monoclinic Al₅Ag₃IrRu (Cm), keeping the RuIrCu₃Al₅ lattice; vdW-DF-C09; density of states within about 0.2 eV of the Fermi level 0.290 states/eV per atom
KCd2Hg2Sb3 (R-3m); rSCAN; density of states within about 0.2 eV of the Fermi level 0.042 states/eV per atom
trigonal Mo₂TiSe₆ (P3m1), under +1.8% shear between [1-100] and [11-20]; r²SCAN+D3(BJ); density of states within about 0.2 eV of the Fermi level 0.154 states/eV per atom; energy relative to the unstrained cell 1.194 meV/atom; shear stress 1.035 GPa
tetragonal Sc₂Na₂As₂O (I4/mmm), uniaxially strained by +2.4% along [001]; DFT-PBEsol; density of states within about 0.2 eV of the Fermi level 0.099 states/eV per atom; energy relative to the unstrained cell 2.254 meV/atom; uniaxial stress, positive in tension 1.596 GPa
Cu6GaSb (Pmm2); WC; density of states within about 0.2 eV of the Fermi level 0.271 states/eV per atom
orthorhombic SnPtLaSi (Cmcm); DFT-HSE06; density of states within about 0.2 eV of the Fermi level 0.274 states/eV per atom
cubic CoFeTaTi (F-43m), biaxially strained by -3% in the (001) plane, cell otherwise fixed; DFT-r2SCAN; density of states within about 0.2 eV of the Fermi level 0.615 states/eV per atom; mean Fermi velocity 3.568 10⁵ m/s; spin polarisation near the Fermi level 60.23 %; largest spin moment on one atom 1.321 μB; orbital moment of the most magnetic element 0.058 μB; energy relative to the unstrained cell 35.86 meV/atom
HfTiVTe6 (P3m1), +1.6% biaxial strain in the (0001) plane; r²SCAN+D3(BJ); density of states within about 0.2 eV of the Fermi level 0.521 states/eV per atom; spin polarisation near the Fermi level 45.45 %; largest spin moment on one atom 1.776 μB; energy relative to the unstrained cell 3.119 meV/atom; mean in-plane stress, positive in tension 1.166 GPa
hexagonal Cu₅Mg (P-62m); DFT-r2SCAN; density of states within about 0.2 eV of the Fermi level 0.284 states/eV per atom
monoclinic Sn₂PdNi (P2₁/m); HSE12s; density of states within about 0.2 eV of the Fermi level 0.294 states/eV per atom
cubic Pt₂Mg (Fd-3m); WC; density of states within about 0.2 eV of the Fermi level 0.688 states/eV per atom
TiSe2 (P63mc); OFR2 (remark: doubtful: the average over energy may be far from the value at the Fermi level itself, and can even change the other way); density of states within about 0.2 eV of the Fermi level 0.291 states/eV per atom
orthorhombic Nb₃W₂Ta₃ (Imm2), at 12 GPa; MVS; density of states within about 0.2 eV of the Fermi level 0.945 states/eV per atom
rhombohedral ZnCuPdLa (R3m), biaxially strained by -1.5% in the (0001) plane; DFT-PBEsol; density of states within about 0.2 eV of the Fermi level 0.608 states/eV per atom; mean Fermi velocity 4.885 10⁵ m/s; energy relative to the unstrained cell 4.115 meV/atom; mean in-plane stress, positive in tension -2.204 GPa
rhombohedral Fe₂Sb₃ (R-3c), biaxially strained by +1.5% in the (0001) plane, cell otherwise fixed; DFT-PBEsol; density of states within about 0.2 eV of the Fermi level 0.768 states/eV per atom; spin polarisation near the Fermi level -26.31 %; largest spin moment on one atom 0.606 μB; magnetocrystalline anisotropy (positive for an easy axis) 0.036 meV/atom; magnetocrystalline anisotropy per volume (positive for an easy axis) 0.297 MJ/m³; orbital moment of the most magnetic element 0.034 μB
NbRu2Al3 (P4/mmm), +1.12% shear strain between [001] and [100]; TPSS; density of states within about 0.2 eV of the Fermi level 0.705 states/eV per atom
monoclinic Y₄STe₅ (C2/m); optB88-vdW; density of states within about 0.2 eV of the Fermi level 0.188 states/eV per atom
B11 AuTi (P4/nmm), biaxially strained by -3% in the (110) plane; DFT-PBEsol; density of states within about 0.2 eV of the Fermi level 0.513 states/eV per atom; mean Fermi velocity 4.039 10⁵ m/s; energy relative to the unstrained cell 35.24 meV/atom; mean in-plane stress, positive in tension -12.07 GPa
orthorhombic TaTiVGe₃ (Imm2); MS2; density of states within about 0.2 eV of the Fermi level 0.772 states/eV per atom
orthorhombic Cu₂Fe₃Ir₃ (Cmmm), biaxially strained by -1.2% in the (001) plane; DFT-HSE06; density of states within about 0.2 eV of the Fermi level 0.360 states/eV per atom; spin polarisation near the Fermi level -25.13 %; largest spin moment on one atom 3.548 μB
cubic BiCu₃Se₄ (P-43m); DFT-r2SCAN; density of states within about 0.2 eV of the Fermi level 0.589 states/eV per atom
ZrScGa4 (P6/mmm); r²SCAN+SOC; density of states within about 0.2 eV of the Fermi level 0.269 states/eV per atom
orthorhombic Mo₅Ta₃ (Imm2), biaxially strained by +2% in the (100) plane; OFR2; density of states within about 0.2 eV of the Fermi level 0.536 states/eV per atom
tetragonal Al₅Pt₂Ti (I4/mmm); vdW-DF-C09; density of states within about 0.2 eV of the Fermi level 0.309 states/eV per atom
BaCaTaNbO6 (F-43m); DFT-HSE06; density of states within about 0.2 eV of the Fermi level 0.228 states/eV per atom
La2AlSi2 (Immm); DFT-r2SCAN; density of states within about 0.2 eV of the Fermi level 0.653 states/eV per atom; shear modulus (Hill average) 48.56 GPa; Young's modulus (Hill average) 119.1 GPa; Poisson's ratio (Hill average) 0.227; longitudinal speed of sound in a polycrystal 5.199 km/s; transverse speed of sound in a polycrystal 3.091 km/s
A15 AuV₃, uniaxially strained by -2% along [110]; MS-B86bl; density of states within about 0.2 eV of the Fermi level 1.599 states/eV per atom
CaCuF6 (R-3); vdW-DF-C09 (remark: doubtful: the average over energy may be far from the value at the Fermi level itself, and can even change the other way); density of states within about 0.2 eV of the Fermi level 0.652 states/eV per atom
BiO2 (P42/mnm); LAK; density of states within about 0.2 eV of the Fermi level 0.358 states/eV per atom
orthorhombic Sc₄P₃S (Cmmm), biaxially strained by +1.6% in the (100) plane; r²SCAN+D3(BJ)-ATM; density of states within about 0.2 eV of the Fermi level 0.216 states/eV per atom; energy relative to the unstrained cell 6.446 meV/atom; mean in-plane stress, positive in tension 3.443 GPa
tetragonal CdMgTeSe (P4/mmm); DFT-r2SCAN; density of states within about 0.2 eV of the Fermi level 0.094 states/eV per atom
hexagonal ZnAu₅ (P-62m), uniaxially strained by -1% along [0001]; DFT-r2SCAN; density of states within about 0.2 eV of the Fermi level 0.261 states/eV per atom; energy relative to the unstrained cell 0.419 meV/atom; uniaxial stress, positive in tension -0.498 GPa